Calculated properties

PBEsol on rescaled r2SCAN geometries gives the bound F–vacancy pair, with the vacancy on the N site, in tetragonal Ti₂CN [I4₁/amd] (F in 6-fold Ti coordination) (remark: not checked against measurements; the lowest interstitial has a host atom off its site, which may take a high barrier to reach; in the undisturbed crystal it would dissolve less, bind to vacancies much more strongly and perhaps move faster) an interstitial F–vacancy binding energy without zero-point correction (positive = attractive) of 4.48 eV and an Eb(F–vacancy) for interstitial F (positive = bound, incl. r²SCAN ZPE) of 4.48 eV.

RPBE on rescaled r2SCAN geometries gives the bound F–vacancy pair, with the vacancy on the C site, in hexagonal Ta₂AlC (tantalum aluminum carbide) [P6₃/mmc] (F coordinated by 3 Ta and 3 Al) (remark: not checked against measurements; a site further from the vacancy may bind it more) an interstitial F–vacancy binding energy without zero-point correction (positive = attractive) of -0.85 eV and an Eb(F–vacancy) for interstitial F (positive = bound, incl. r²SCAN ZPE) of -0.87 eV.